Relaxed structures from a DFT study of the reaction N-H* + P(NMe2)3 → N-P(NMe2)2* + HNMe2 (first ligand exchange) on β-Si3N4(0001) with 6.0 NH2 and 6.0 NH per nm²

They can include metastable forms, forms that only their symmetry keeps from distorting, and reference structures, such as a clean host or a free molecule. Many lattices were held, and may come from another functional. Learned potentials proposed many of the starting structures, and made any amorphous part.

A slab (4 C, 56 H, 71 N, 1 P and 45 Si atoms), relaxed in r2SCAN+rVV10 with the first 60 atoms held:
177
Lattice="13.1581 0 0 -6.5791 11.3953 0 0 0 27.5" pbc="T T F"
H 10.907 0.976 6
H 6.859 1.361 6
H 1.971 1.461 6
H 4.328 4.775 6
H 0.28 5.159 6
H 8.55 5.26 6
H -2.251 8.573 6
H 6.859 8.958 6
H 1.971 9.058 6
H 4.546 1.866 6.36
H -0.657 2.727 6.36
H 9.269 3.005 6.359
H -2.033 5.664 6.36
H 5.922 6.525 6.36
H 2.689 6.803 6.359
H 4.546 9.463 6.36
H -0.657 10.323 6.36
H -3.89 10.602 6.359
N 8.772 0 7.197
Si 10.487 0.212 7.197
Si 7.731 1.379 7.197
Si 1.52 2.207 7.197
N -0.203 2.392 7.197
N 4.609 2.426 7.197
N 8.752 2.779 7.197
N 2.193 3.798 7.197
Si 3.908 4.011 7.197
Si 1.152 5.177 7.197
Si 8.099 6.006 7.197
N -1.97 6.225 7.197
N 6.376 6.191 7.197
N 2.173 6.577 7.197
N -4.386 7.597 7.197
Si -2.672 7.809 7.197
Si 7.731 8.975 7.197
Si 1.52 9.804 7.197
N -0.203 9.989 7.197
N 4.609 10.023 7.197
N -4.406 10.375 7.197
N 4.386 0 8.649
N 10.985 1.02 8.649
N 1.97 1.372 8.649
N 6.783 1.406 8.649
Si 5.059 1.591 8.649
Si -1.152 2.42 8.649
Si 9.251 3.586 8.649
N -2.193 3.799 8.649
N 4.406 4.818 8.649
N 0.203 5.205 8.649
N 8.549 5.171 8.649
Si -1.52 5.389 8.649
Si 5.427 6.218 8.649
Si 2.672 7.384 8.649
N 4.386 7.597 8.649
N -2.173 8.617 8.649
N 1.97 8.969 8.649
N 6.782 9.003 8.649
Si 5.059 9.188 8.649
Si -1.152 10.017 8.649
Si -3.908 11.183 8.649
Si 10.492 0.201 10.101
Si 7.739 1.389 10.101
Si 1.505 2.209 10.101
N -0.219 2.392 10.095
N 4.617 2.414 10.094
N 8.762 2.791 10.094
N 2.193 3.799 10.13
Si 3.914 3.998 10.101
Si 1.159 5.189 10.101
Si 8.086 6.007 10.101
N -1.962 6.211 10.095
N 6.36 6.19 10.095
N 2.183 6.59 10.095
N -4.386 7.597 10.129
Si -2.665 7.797 10.1
Si 7.739 8.987 10.099
Si 1.506 9.803 10.103
N -0.218 9.988 10.093
N 4.616 10.008 10.095
N -4.399 10.39 10.093
N 2.193 11.393 10.126
N -2.169 8.603 11.55
N 4.385 0.004 11.642
N 10.99 1.002 11.554
N 1.953 1.378 11.554
N 6.795 1.421 11.551
Si 5.078 1.589 11.556
Si -1.162 2.407 11.558
Si 9.247 3.601 11.557
N 4.411 4.801 11.556
N 0.216 5.22 11.555
N 8.535 5.176 11.554
Si -1.504 5.387 11.558
Si 5.419 6.204 11.557
Si 2.668 7.396 11.557
N 1.949 8.966 11.562
N 6.795 9.016 11.552
Si 5.076 9.183 11.555
Si -1.166 10.009 11.552
Si -3.911 11.202 11.551
N -2.192 3.799 11.651
N 4.387 7.595 11.655
N -0.158 2.41 12.941
N 4.576 2.454 12.942
N 8.746 2.729 12.939
N 6.427 6.219 12.937
N -2.009 6.259 12.94
N 2.184 6.516 12.947
N -0.167 10.017 12.933
N 4.563 10.053 12.934
N -4.402 10.327 12.932
Si 10.47 0.231 13.017
Si 7.719 1.364 13.017
Si 1.538 2.204 13.019
Si 3.901 4.02 13.017
Si 1.144 5.152 13.016
Si 8.123 6.009 13.016
Si -2.676 7.832 13.015
Si 7.732 8.962 13.009
Si 1.524 9.818 13.012
N 8.767 0 13.148
N 2.196 3.794 13.178
N -4.382 7.599 13.173
H 4.172 1.82 13.632
H 9.5 2.679 13.626
H -0.501 3.081 13.629
H -2.436 5.628 13.621
H 2.974 6.404 13.589
H 6.093 6.906 13.615
H 4.182 9.425 13.638
H -3.64 10.276 13.61
H -0.513 10.678 13.63
N 10.883 1.116 14.438
N 6.744 1.267 14.436
N 2.105 1.374 14.425
N 4.331 4.943 14.416
N 0.138 5.07 14.416
N 8.688 5.182 14.424
H 1.858 7.951 14.376
N -2.262 8.749 14.418
N 6.733 8.899 14.416
N 1.999 8.961 14.451
H 1.793 0.421 14.555
H 11.859 1.312 14.612
H 6.105 2.02 14.645
H 8.38 4.228 14.56
H 5.311 5.151 14.554
H -0.537 5.809 14.555
H -1.289 8.942 14.619
H 6.086 9.663 14.553
H 10.406 0.787 15.27
H 7.253 0.947 15.253
H 2.038 1.908 15.282
H 3.885 4.65 15.275
H 0.622 4.841 15.274
H 8.628 5.718 15.279
H 4.202 8.009 15.311
H -2.76 8.461 15.251
H 7.228 8.682 15.272
P 1.859 9.637 15.987
H 0.591 7.132 16.199
C 4.194 8.297 16.361
H 4.807 9.209 16.483
H -1.074 7.61 16.576
N 0.334 9.171 16.584
C -0.019 7.786 16.822
N 2.833 8.466 16.845
H 4.681 7.495 16.928
H -1.517 10.107 16.948
H -0.087 11.133 17.154
C -0.479 10.125 17.306
H 0.135 7.495 17.873
C 2.837 8.717 18.279
H -0.49 9.921 18.389
H 1.82 8.892 18.639
H 3.452 9.59 18.56
H 3.238 7.84 18.8
